Simulation summary

At the DFT-LDA level, a (110)-oriented surface of tetragonal ScPt2In (P4/mmm, #123) (t_film = 7.3 Å) shows a density of states within about 0.2 eV of the Fermi level of 0.355 states/eV per atom.
At the r²SCAN level, a 2D slab of 3R-Lu2CCl2 (1L nanosheet) shows a mean electron mass of 0.34 m_e.
At the r²SCAN level, monoclinic Fe10CoPd (C2/m, #12) shows a mean distance from Co to its 8 nearest neighbours of 2.504 Å and a mean distance from Pd to its 8 nearest neighbours of 2.532 Å.
According to r²SCAN+rVV10, a neutral Te vacancy in Zr2Se3Te (C2/m) (36-atom cell) has a calculated widest gap near the Fermi level of 0.581 eV and a calculated gap between filled and empty levels of 0.000 eV.
According to r²SCAN, an Ag_{Ge} center (site 2 of 2) in trigonal Pd2Ge (P31m, #157) (1 in every 9 substituted) has a lattice constant a of 6.720 Å, a lattice constant c of 3.502 Å, a mean distance from the doped site to its 9 nearest neighbours of 2.772 Å and a change in volume per atom of 1.132 %.
According to r²SCAN, the (110) surface of Cu5Al4 (I4/mmm) (5.6 Å film) has a surface energy of 1.48 J/m2.
According to PET-OMAD-S (machine-learned potential), rhombohedral Zr8Ga4BC3 (R-3m, #166) has an elastic constant C44 of 80.69 GPa, a highest zone-centre vibration of the computed cell of 629.5 cm⁻¹, an energy of mixing from Zr2GaC and Zr2GaB in the R-3m structure of 0.694 meV/atom, a Poisson's ratio (Hill average) of 0.247, a longitudinal speed of sound in a polycrystal of 5.721 km/s and a transverse speed of sound in a polycrystal of 3.315 km/s.
At the r²SCAN level, a Sn_{In} center in orthorhombic Gd3InO6 (Cmc21, #36) (1 in every 4 substituted) (remark: doubtful) shows a net spin moment of the cell of 85 μB.